Simulation summary

Task: estimate the r2SCAN meta-GGA result for the (10-11) Ca5Pb3 surface (P6_3/mcm) (5.2 Å film).
Answer: surface energy per unit area 0.62 J/m²

Q: What does MACE-MPA-0 (machine-learned potential) give for CaCu3SiGe3O12 (R-3)?
A: The mean atomic volume is 9.6 Å³ per atom.

Task: estimate the r²SCAN+D3(BJ)-ATM result for the (100) surface of AgCuAl2S4 (I-42m) (13.3 Å film).
Answer: surface energy per unit area 1.38 J/m²

Q: What does PBEsol+SOC give for U2O2Te (I4/mmm) (remark: doubtful)?
A: The density of states within about 0.2 eV of the Fermi energy is 1.744 states/eV per atom.

Q: What does PET-OMat-S (machine-learned potential) give for Ni substituting for Pt (site 1 of 4) in La3YPt8 (Cm) (1 in 24)?
A: The energy of substitution is 0.85 eV.

Task: estimate the r2SCAN meta-GGA result for neutral H_i in La2Rh3AuGa4 (P-4m2) (30-atom cell, from the pure elements).
Answer: E_form -0.05 eV

Task: estimate the SevenNet-l3i5 (machine-learned potential) result for Fe_V in VMoPtNi (Pmmm) (1 in 8).
Answer: energy of substitution 0.39 eV

Task: estimate the HSE06 hybrid DFT result for Bi substituting for Te in a sheet of Pt3TeSe5 (1 in 4).
Answer: theoretical largest gap near EF 1.222 eV and theoretical occupied-unoccupied gap 0.000 eV

Q: What does DFT (PBEsol) give for the (001) YNiGeSi surface (Cmcm) (4.0 Å film)?
A: The density of states within about 0.2 eV of the Fermi energy is 0.959 states/eV per atom.

Task: estimate the r²SCAN+SOC result for the (100) Mg2Pd5Al surface (Pbam) (10.8 Å film).
Answer: density of states within about 0.2 eV of the Fermi energy 0.295 states/eV per atom

Task: estimate the DFT (PBEsol) result for Au3TaSe3S (R3m).
Answer: longitudinal sound velocity vl (polycrystalline) 2.760 km/s, vt (polycrystal) 1.516 km/s and Debye temperature ΘD from the average sound velocity 168.7 K

Q: What does HSE06 hybrid DFT give for Ba6Se3S2 (C2) (remark: doubtful: it includes the strain energy of another functional's geometry)?
A: The ΔE_mix vs. C2/m Ba6S5 and C2/m Ba6Se5 is 4.353 meV per atom.

Task: estimate the DFT (PBEsol) result for the (110) surface of VCr2Mn (F-43m) (10.0 Å film) (remark: doubtful).
Answer: surface energy per unit area 3.46 J/m²

Task: estimate the r²SCAN+D3(BJ) result for K3BiO4 (P-1).
Answer: theoretical occupied-unoccupied gap 1.862 eV

Task: estimate the HSE06 hybrid DFT result for InGa5P4As2 (C222).
Answer: theoretical largest gap near EF 1.881 eV and theoretical occupied-unoccupied gap 1.881 eV

Task: estimate the r2SCAN meta-GGA result for Hf2Ti4In3 (C2/m).
Answer: mean atomic volume 19.6 Å³ per atom